Computed values

## Nb3AsP2 in Imm2
PET-OMat-S (machine-learned potential) results
polycrystalline shear modulus in the Voigt-Reuss-Hill approximation: 99.09 GPa
E_Hill: 250.2 GPa
Hill-averaged Poisson ratio: 0.262
isotropic aggregate V_P: 6.689 km/s
shear sound speed (polycrystalline): 3.797 km/s
θ_D from elastic constants: 491.4 K